{"compound": "YScSb", "space_group": "P4/nmm", "system": "(100) slab, 4.3 Å thick film", "method": "MS-PBEl", "density of states within about 0.2 eV of the Fermi energy [states/eV per atom]": 1.441}
{"compound": "NbPd", "space_group": "P4/mmm", "system": "(101) slab, 6.9 Å thick film", "method": "SCAN+rVV10", "calculated band gap [eV]": 0.0}
{"compound": "YCu6Ge2", "space_group": "P4/mmm", "system": "H_i^0 center, supercell size: 36 atoms, reference: pure elements", "method": "HSE06", "remark": "doubtful: it includes the strain energy of another functional's geometry", "E_form [eV]": 0.1}
{"compound": "BaZn2Ga5", "space_group": "Immm", "method": "HSEsol", "calculated band gap [eV]": 0.0}